- monoclinic zirconium dioxide (P2₁/c), gallium atom occupying a zirconium lattice site neighboring a hafnium atom occupying a zirconium lattice site, charge 0, spin 1/2, about C1 symmetry, nucleus: Zr with 7 O at 2.05 to 2.29 Å, 2.29 Å from the atom with the most spin: r²SCAN on HSE06 geometries (remark: a lower, rearranged state exists; the isotropic part is numerically unsure by about 3 MHz; the isotropic part lacks core polarization; in a test radical the isotropic part was over 25% off the all-electron value) isotropic component of the ⁹¹Zr hyperfine tensor 9.05 MHz